Task: estimate the r2SCAN+rVV10 result for the reaction AlMe3 → AlCH3* + CH3* + CH3* (in which further bonds part too; AlMe3 = trimethylaluminium) on bare Ru(0001) slab (supercell area of 1.01 nm²) (remark: not checked against measurements; other bonds change too).
Answer: energy of the adsorbed products relative to the separated reactants, with surface annealing -3.35 eV

Task: estimate the optB88-vdW//rev-vdW-DF2 result for the dissociation of adsorbed CH3CH2CH3 into adsorbed CH3CH2CH2 and H on Mo(321) (remark: not checked against measurements).
Answer: reaction energy for separately adsorbed reactants and products -0.83 eV

Q: What does optB88-vdW//rev-vdW-DF2 give for the reaction C2H4* → CH2CH* + H* on Ir(111) precovered with 3.9 CH3C per nm² (1.03 nm² cell) (remark: not checked against measurements)?
A: The reaction energy for separately adsorbed reactants and products is -0.05 eV.

Task: estimate the RPBE//rev-vdW-DF2 result for the reaction Cu(dmap)* → Cu(CH3N(CH3)CH2CH(CH2)O)* + H* on Al-terminated θ-CuAl2(001) (dmap: 1-dimethylamino-2-propoxide) (remark: this method puts whole depositions too far uphill).
Answer: reaction energy for separately adsorbed reactants and products 0.28 eV

Task: estimate the rev-vdW-DF2 result for the MoSi2(10-11) surface reaction CHOH* → HCO* + H* (hexagonal crystal structure, Si-terminated slab) (remark: not checked against measurements).
Answer: reaction energy for separately adsorbed reactants and products -0.80 eV

Q: What does HSE06-D3(BJ)//r2SCAN+rVV10 give for the reaction BuSH → SBu* + H* (by S-H scission, opening one of the surface's Si-O bonds; BuSH = butanethiol) on a-SiO2 slab with 4.1 surface OH per nm² (supercell area of 1.45 nm²) (remark: not checked against measurements; one patch of a glass that a learned potential made; the slab has a lower form)?
A: The reaction energy to the adsorbed products, relative to the separated reactants is -0.34 eV.

Q: What does rev-vdW-DF2 on r2SCAN+rVV10 geometries give for the reaction Si-N + HF → Si-F + H-N of one molecule with one Si-N bond in Si2N2O in non-crystalline form (N bound to 3 Si is displaced from Si with 1 O and 3 N ligands, at a single representative 1.75 Å bond forming Si–N–Si angles of 87° and 134°) (remark: the same calculation in r2SCAN+rVV10 missed its lab check on reaction energies; a learned potential made the glass; other bonds change too)?
A: The reaction energy relative to the gas-phase molecule and the pristine glass (negative = exothermic) is 0.76 eV.

Task: estimate the HSE06-D3(BJ)//r2SCAN+rVV10 result for the reaction MoOCl4 → MoOCl3* + Cl* on hydroxylated m-ZrO2(-111) with 4.5 × 10¹⁴ bridging OH/cm² (supercell area of 1.33 nm²) (remark: not checked against measurements; other bonds change too).
Answer: reaction energy to the adsorbed products, relative to the separated reactants -2.88 eV

Q: What does r2SCAN+rVV10//rev-vdW-DF2 give for Ir(CH2CHCH2)3(ads) → Ir(CH2CHCH2)2(CH2CCH2)(ads) + H(ads) on Si-terminated IrSi(011) (axes b < a < c) (remark: this method puts whole depositions too far uphill)?
A: The reaction energy for separately adsorbed reactants and products is -1.70 eV.

Task: estimate the rev-vdW-DF2 result for the dissociation of adsorbed CCHCH2CCCH2CHC into adsorbed CCHCH2CCCHCHC and H on Rh(211) (remark: not checked against measurements).
Answer: reaction energy for separately adsorbed reactants and products -0.51 eV

Task: estimate the r2SCAN+rVV10//rev-vdW-DF2 result for the reaction W(CH3)2* → W(CH3)* + CH3* on Si-terminated tetragonal WSi2(112) (remark: this method puts whole depositions too far uphill).
Answer: reaction energy for separately adsorbed reactants and products -0.51 eV

Q: What does r2SCAN on r2SCAN+rVV10 geometries give for the reaction Si-CH3 + H2O → Si-OH + CH4 of one molecule with one Si-CH3 bond in organosilicate glass (SiCOH) with CH3/Si = 1/3 (Si30C10O55H30 model) (lowest of all such bonds tested) (remark: the same calculation in r2SCAN+rVV10 missed its lab check on reaction energies; the glass is a bond-switching model)?
A: The E(reacted glass) + E(gas-phase by-product) − E(pristine glass) − E(gas-phase reactant) is -1.52 eV.

Task: estimate the optB88-vdW//rev-vdW-DF2 result for SiF3N(CH3)2* → N(CH3)2* + SiF3* on Ni/Si-terminated NiSi(111) (remark: not checked against measurements).
Answer: reaction energy for separately adsorbed reactants and products -0.81 eV

Task: estimate the RPBE//rev-vdW-DF2 result for NH* → H* + N* on Co/Si-terminated CoSi2(110) (remark: not checked against measurements).
Answer: reaction energy for separately adsorbed reactants and products 1.04 eV

Q: What does r2SCAN+rVV10//rev-vdW-DF2 give for the reaction NH3* + O* → NH2* + OH* on Al-terminated Al3Ta(110) (remark: not checked against measurements)?
A: The reaction energy for separately adsorbed reactants and products is -0.25 eV.

Task: estimate the ωB97M-V//r2SCAN+rVV10 result for the reaction [C4H9S]* + Hf(OtBu)4 → OtBu* + [C4H9S]Hf(OtBu)3 (Hf(OtBu)4 = tetrakis(tert-butoxo)hafnium) at a full inhibitor layer of butanethiol (bound by BuSH + OH* → C4H9S* + H2O; 3.3 per nm²) on a-HfO2 slab with 6.7 surface OH per nm² (supercell area of 1.19 nm²) (remark: not checked against measurements; one patch of a glass that a learned potential made).
Answer: reaction energy to the adsorbed products, relative to the separated reactants -0.75 eV